Pd5InAs (space group P4/mmm), Pt substituting for Pd (12-fold site), 1 in 20; GGA-PBEsol; density of states N(E) averaged over approximately E_F ± 0.4 eV 0.216 states/eV per atom
Ti3WC2 (space group Ima2), nitrogen replacing carbon (next to 4 Ti and 2 W), 1 in 8; GGA-PBE; energy of substitution -1.11 eV
WSiC2 (space group Pmn21), (010) surface, 13.3 Å film; r2SCAN meta-GGA; density of states N(E) averaged over approximately E_F ± 0.2 eV 0.729 states/eV per atom
moncheite (platinum ditelluride), neutral tellurium antisite on the platinum site, 27-atom cell; PBE+D3(BJ) (remark: doubtful: the cell, or its vacuum, may be too small for this result); mean outward relaxation of the nearest neighbours around the defect 0.208 Å; max. displacement of host atoms 0.208 Å
InGaP2 (space group P3m1), neutral indium self-interstitial, 32-atom cell; DFT-LDA; max. displacement of host atoms 2.791 Å
MnP-type ZrTe (space group Pnma), (100) surface, 7.4 Å film; GGA-PBE; workfunction 4.46 eV
CoPtCu5 (space group Cm), (010) surface, 5.2 Å film; GGA-PBEsol; theoretical energy band gap 0.00 eV
Co2Cu2Al (space group Imm2), (110) surface, 8.3 Å film; r2SCAN meta-GGA; magnetic moment 0.63 Bohr magnetons per atom
HgZn2Sn3P6 (space group P-4m2), indium replacing tin (site 2 of 2), 1 in 6; GGA-PBE; energy of substitution 0.35 eV
Ga2S2Te (space group I41md), neutral S vacancy, 30-atom cell, from the pure elements; GGA-PBEsol; formation energy E_f 2.11 eV
BiGaO3 (space group R3c), (11-20) surface, 11.0 Å film; GGA-PBEsol; conduction band minimum below the vacuum level 4.12 eV
AuAgSn2 (space group P-3m1), (10-10) surface, 14.9 Å film; DFT-LDA; workfunction 4.47 eV